CsCl-type RhMn, neutral Mn vacancy, in the manganese-rich limit, using a cell of 32 atoms | BEEF-vdW (remark: doubtful: it includes the strain energy of another functional's geometry) | ΔE<sub>f</sub> 1.72 eV
Nb<sub>2</sub>PdSe<sub>6</sub> (C2/m), neutral Se vacancy (site 3 of 3), 27-atom cell, μ<sub>i</sub> = μ<sub>i</sub>(pure element) | SevenNet-l3i5 (machine-learned potential) (remark: doubtful: it includes the strain energy of another functional's geometry) | ΔE<sub>f</sub> 1.33 eV
Sn<sub>2</sub>Si<sub>6</sub>C<sub>7</sub>Ge (R3m), neutral Ge self-interstitial, 48-atom cell, μ<sub>i</sub> = μ<sub>i</sub>(pure element) | HSE06 hybrid DFT (remark: doubtful: it includes the strain energy of another functional's geometry) | ΔE<sub>f</sub> 2.27 eV
Ta5WC6 (C2/m), neutral Ta vacancy (site 3 of 3), 36-atom cell, from the pure elements | BLYP (remark: doubtful: it includes the strain energy of another functional's geometry) | ΔE<sub>f</sub> 1.92 eV
V<sub>2</sub>WTaS<sub>8</sub> (P-6m2), neutral S vacancy (site 4 of 4), 36-atom cell, μ<sub>i</sub> = μ<sub>i</sub>(pure element) | HSE06+D3(BJ) (remark: doubtful: it includes the strain energy of another functional's geometry) | ΔE<sub>f</sub> 4.35 eV
Mg<sub>2</sub>BaSb<sub>2</sub> (C2/c), neutral O interstitial, 40-atom cell, μ<sub>i</sub> = μ<sub>i</sub>(pure element) | HSE06 hybrid DFT (remark: doubtful: it includes the strain energy of another functional's geometry) | ΔE<sub>f</sub> -2.51 eV
Pd4Sn (Fdd2), neutral Pd vacancy (12-fold site), 30-atom cell, Pd-rich | DFT (PBEsol) | ΔE<sub>f</sub> 1.01 eV
Al<sub>4</sub>CuCo<sub>2</sub>Ru (P4/mmm), neutral Ru vacancy, 32-atom cell, μ<sub>i</sub> = μ<sub>i</sub>(pure element) | optB88-vdW (remark: doubtful: it includes the strain energy of another functional's geometry) | ΔE<sub>f</sub> 1.42 eV
GaNi<sub>4</sub>Zr<sub>2</sub>Sb (P-3m1), neutral Ga vacancy, 32-atom cell, μ<sub>i</sub> = μ<sub>i</sub>(pure element) | HSE06 hybrid DFT (remark: doubtful: it includes the strain energy of another functional's geometry) | ΔE<sub>f</sub> 3.54 eV
soluble anhydrite (CaSO<sub>4</sub>) (P6<sub>4</sub>22), neutral S self-interstitial, 54-atom cell, μ<sub>i</sub> = μ<sub>i</sub>(pure element) | DFT-LDA (remark: doubtful: it includes the strain energy of another functional's geometry) | ΔE<sub>f</sub> 2.05 eV
Al<sub>2</sub>Ga<sub>2</sub>AsSb<sub>3</sub> (P3m1), neutral Ga-on-Al antisite defect (site 2 of 2), 32-atom cell, μ<sub>i</sub> = μ<sub>i</sub>(pure element) | r²SCAN+SOC (remark: doubtful: it includes the strain energy of another functional's geometry) | ΔE<sub>f</sub> 0.08 eV
Cu<sub>4</sub>Nb<sub>4</sub>TaSi<sub>4</sub> (I4/m), neutral Si vacancy, 26-atom cell, μ<sub>i</sub> = μ<sub>i</sub>(pure element) | DFT (PBEsol) | ΔE<sub>f</sub> 3.75 eV